* GaAgTe4 (P2/m), at 1 GPa: HSE06 hybrid DFT volume 27.5 Å³ per atom